First-principles data

compound & method & remark & result \\
\hline
Mo(321) with adsorbed MoBr & rev-vdW-DF2 & some starts fell apart, so it may be short-lived & d$_{min}$(Mo_ads-Mo_surf) 2.39 angstrom; shortest Br–Mo bond length between adsorbate and surface 2.69 angstrom; r(Mo–Br) within the adsorbate 2.73 angstrom \\
Mo(HF)(NH) adsorbed on the Mo/N-terminated (001) surface of β-Mo$_{2}$N & rev-vdW-DF2 & some starts fell apart, so it may be short-lived & d$_{min}$(Mo_ads-Mo_surf) 2.39 angstrom; shortest N–Mo bond length between adsorbate and surface 2.13 angstrom; r(Mo–F) within the adsorbate 2.22 angstrom; r(F–H) within the adsorbate 1.03 angstrom; r(Mo–N) within the adsorbate 1.93 angstrom; r(N–H) within the adsorbate 1.02 angstrom \\